Simulation summary

MoOF4 adsorbed on Mo(111) by detailed balance with unit sticking on RPBE//rev-vdW-DF2 (remark: the same calculation in rev-vdW-DF2 missed its lab check on binding energies; some starts fell apart, so it may be short-lived) -> log10 of the desorption rate constant in s⁻¹ at 200 °C -15.6, log10 of the desorption rate constant in s⁻¹ at 300 °C -9.8, log10 of the desorption rate constant in s⁻¹ at 400 °C -5.8
RhF3(ads) on Rh(111) by detailed balance with unit sticking on optB88-vdW//rev-vdW-DF2 (remark: the same calculation in rev-vdW-DF2 missed its lab check on binding energies; some starts fell apart, so it may be short-lived) -> log10 of the desorption rate constant in s⁻¹ at 200 °C -21.3, log10 of the desorption rate constant in s⁻¹ at 300 °C -14.5, log10 of the desorption rate constant in s⁻¹ at 400 °C -9.8